{"formula": "ordered Sc₂AgZn₀.₇₅Cd₀.₂₅", "sg": "Fmm2, #42", "xc": "r2SCAN", "mean distance from Cd to its 14 nearest neighbours [Å]": 3.143}